Simulation summary

Crystal  Space group  Functional  Calculated bandgap [eV]
Y2Ni2Si2C  C2/m  HSE06  0.00